Compound	Space group	Theory	Calculated Eg [eV]
CsAgPdCl6	F-43m, No. 216	HSE06	0.8